Computed values

Formula; Symmetry; Case; Theory; Result
TiCo2Al2; I4/mmm; at 2 GPa; PBEsol+SOC; total magnetic moment per atom 0.50 μB/atom
TaVSi2; P2/m; -; PET-OMAD-S (machine-learned potential); V/N 14.1 Å3/atom
GaInSTe; P-3m1; under biaxial strain of -1.5% in the (0001) plane; BEEF-vdW; V/N 30.2 Å3/atom
tetragonal platinum(II) sulfide; -; -1.5% strain along the [100] axis, no transverse cell relaxation; GFN1-xTB (tight binding); softest optical mode frequency at q = 0 (negative if unstable) 75.96 cm-1
NbW5V2; I4/mmm; -; PET-OMAD-S (machine-learned potential); "elastic modulus C44 81.97 GPa; ν_VRH 0.345; polycrystalline longitudinal sound velocity 4.878 km s⁻¹; polycrystalline transverse sound velocity 2.374 km s⁻¹; Debye temperature (elastic) 320.4 K"
RbYIn2F6; R3; at 3 GPa; HSE06; theoretical Eg^dir 4.165 eV
Al6Ge2Ru; P-62m; -; TM; DOS near EF (about ±0.2 eV) 0.272 states/eV per atom
K2Li2ThO4; C2/m; -0.75% biaxial strain in the (001) plane; M08-SO; theoretical Eg^dir 6.736 eV